{"compound": "CH3CH2OH(ads) → CH3CH2O(ads) + H(ads) on Ru(0001) at an O precoverage of 9.8 nm⁻²", "system": "A = 1.02 nm²", "method": "optB88-vdW//rev-vdW-DF2", "remark": "the same calculation in rev-vdW-DF2 missed its lab check on clean surfaces' barriers", "transition-state energy relative to the adsorbed reactant [eV]": 1.28, "ETS − E(separately adsorbed products) [eV]": 0.83, "transition-state energy relative to that on the clean surface, both referenced to the gas phase [eV]": 0.14}
{"compound": "polar orthorhombic HfO2", "space_group": "Pca2_1", "system": "F_{O}–H_{i}, net charge -2, oxygen site of coordination number 3, defect symmetry C1", "method": "HSE06 at r²SCAN's lattice", "shortest H–Hf bond length at the defect (96-site supercell, single k-point) [Å]": 1.909, "d(F–H) at the defect (96-atom host supercell, 1 k-point) [Å]": 2.187}
{"compound": "α-cristobalite SiO2(101) with 4.9 single silanols per nm²", "system": "reaction Mg-O-H* + LaCp3 → Mg-O-La(C5H5)2* + CpH (next cycle's ligand exchange; following O-H* + MgCp2 → O-Mg(C5H5)* + CpH and then O-Mg(C5H5)* + H2O → O-Mg(OH)* + CpH; the grafted Mg is bonded to two O and one OH of the surface), 1.63 nm² cell", "method": "HSE06-D3(BJ)//r²SCAN+rVV10", "remark": "not checked against measurements; the reference surface relaxed to a lower form; the starting fragment isn't quite the equation's", "initial-state adsorption energy ΔE_ads (negative if energetically favourable) [eV]": -1.43, "net energy change from isolated reactants to isolated products [eV]": -1.23, "reaction energy from isolated reactants to adsorbed products (before desorption) [eV]": -1.51, "energy of desorption of the volatile reaction product [eV]": 0.28}
{"compound": "β-Ga2O3 (010) surface without adsorbates", "system": "surface Ga atom (bonded to 3 O, and to O of the adsorbate; 0.1 Å below the adsorbate-free surface's top heavy atom; Ga-O 1.81 to 1.87 Å, Ga-adsorbate O 1.89 Å) beside reacted HCOOH (split into CHO2 (on Ga) and H (on O)), adsorbate coverage of 0.73 per nm²", "method": "PBEsol ΔSCF on r²SCAN+rVV10 geometries", "remark": "its lab check passed, but had no case like this; the surface is metastable, as it has a lower form; other products may be lower", "Ga 2p3/2 binding energy shift relative to the substrate peak [eV]": 0.84}
{"compound": "bare β-Si3N4(0001)", "system": "reaction AlMe3 → AlMe2* + Me* (dissociative adsorption), 1.50 nm² cell", "method": "HSE06-D3(BJ)//r²SCAN+rVV10", "calculated thin-slab Eg including surface states prior to reaction [eV]": 3.77, "highest occupied level of the slab relative to the vacuum level before the reaction [eV]": -6.76, "lowest unoccupied eigenvalue of the slab prior to the step (E_vac = 0) [eV]": -2.99}
{"compound": "atomic Cl adsorbed on Ni/Si-terminated NiSi(111) precovered with 1.3 iPr-amd per nm²", "system": "1.54 nm² cell, iPr-amd: N,N'-diisopropylacetamidinate", "method": "RPBE//rev-vdW-DF2", "remark": "the same calculation in rev-vdW-DF2 missed its lab check on clean surfaces", "ΔE_ads (negative for stable adsorption) [eV]": -3.38}
{"compound": "Ge (Fd-3m) doped with 1.56 at.% substitutional Mn (6.8×10²⁰ cm⁻³)", "system": "regularly spaced neutral dopants, constrained to the pristine r2SCAN cell, no SO coupling, CBM assigned to the L point", "method": "DFT (r2SCAN)", "remark": "not checked against measurements; its carriers are neither clearly free nor bound; the valence band edge is ill-defined", "calculated center of gravity of the majority-spin in-gap impurity band relative to the valence-band maximum [eV]": 0.18, "calculated onset of the in-gap majority-spin impurity band (VBM set to zero) [eV]": 0.00, "calculated majority-spin in-gap impurity band maximum above the valence band edge [eV]": 0.45, "occupancy of the majority-spin in-gap impurity band [%]": 0.0, "degree of localisation on Mn of the majority-spin impurity band in the gap [%]": 16, "combined contribution of the sites adjacent to the Mn dopant to the spin-majority defect band in the gap [%]": 23}
{"compound": "α-Al2O3", "system": "Y_{Al}–O_{i}, charge +1, spin 1/2, about C1 symmetry, nucleus: O with 3 Al at 1.85 to 1.98 Å and 1 Y at 2.31 Å, 3.34 Å from the atom with the most spin", "method": "PBEsol on HSE06 geometries", "¹⁷O isotropic hyperfine coupling constant [MHz]": -11.6, "A_dip(¹⁷O) (A∥ = A_iso + 2A_dip) [MHz]": -11.6, "¹⁷O quadrupole coupling constant [MHz]": 2.21, "N↑ − N↓ in the atom's Voronoi cell [electrons]": 0.071}